a-Zn0.8Ta0.2O1.3/single-layer tungsten disulfide gate stack | r2SCAN with hybrid band edges (remark: a learned potential made the glass; this method failed its lab check) | electron barrier 0.797 eV | hole barrier 1.379 eV
Ni3Ge on AlGaN2(000-1) | r2SCAN meta-GGA | interface energy 2.13 J/m²
yttrium monoselenide (100) (Fm-3m)/indium monoselenide (0001) (R3m) interface | r2SCAN+rVV10 (remark: this method failed a lab check: work of separation) | work of separation 0.62 J/m²
tellurium dioxide (110) (P41212)/iron (110) (Im-3m) interface | r2SCAN+rVV10 (remark: this method missed its lab check) | static permittivity of the film's bulk crystal along the normal 21.1 | electronic permittivity of the film's bulk crystal along the normal 5.02
potassium (110) on top of fluorite-type strontium fluoride (110) | r2SCAN+rVV10 (remark: this method failed a lab check: a work of adhesion's change between two substrates) | work of separation 0.36 J/m² | work of adhesion (at most twice the metal's surface energy) 0.26 J/m² | contact angle 0 degrees
barium hexafluorostannate (10-10) (R-3) deposited on silicon (100) (Fd-3m) | r2SCAN+rVV10 with HSE06 band edges | valence offset (film less substrate) -6.61 eV | conduction offset (film less substrate) 0.03 eV
I4/mcm Ta2Ni(110) on P-3m1 Ti2O(10-10) | r2SCAN+rVV10 | work of separation 5.13 J/m² | shortest distance across 2.66 Å | contact potential 0.18 eV
Nb3B4 (001) (Immm)/AuSn4 (010) (Ccce) interface | r2SCAN+rVV10 | work of separation 2.76 J/m² | shortest distance across 2.73 Å | contact potential -0.43 eV
VIr3 on a zinc oxide (000-1) substrate | r2SCAN meta-GGA | interface energy 1.66 J/m²
CuAl (10-1) (C2/m)/magnesium cyanamide (01-12) (R-3m) interface | r2SCAN+rVV10 (remark: this method failed a lab check: work of separation) | work of separation 0.70 J/m²
NiSi2 on ZnS(001) | r2SCAN meta-GGA | interface energy 0.52 J/m²
bilayer ScOI | r2SCAN+rVV10 | work of separation 0.221 J/m² | shear stiffness 7.6 GPa/nm | gap between the layers' outermost nuclei 3.227 Å
ScCu on an α-Ga2O3 (0001) substrate | r2SCAN with HSE06 band edges (remark: this method failed its lab check) | electron barrier -0.09 eV | hole barrier 4.72 eV
palladium(II) selenide (110) (P42/mbc) deposited on indium phosphate (010) (Cmcm) | r2SCAN+rVV10 with HSE06 band edges | valence offset (film less substrate) 2.07 eV | conduction offset (film less substrate) -1.55 eV
yttrium (0001) on top of Al-terminated 211 MAX-type Ti2AlC (0001) | r2SCAN+rVV10 | work of separation 2.66 J/m² | work of adhesion (at most twice the metal's surface energy) 2.42 J/m² | contact angle 0 degrees | spacing 2.46 Å
P-6m2 LiPd(10-10) on Fm-3m PrH2(111) | r2SCAN+rVV10 | work of separation 2.19 J/m² | shortest distance across 1.74 Å | contact potential 1.65 eV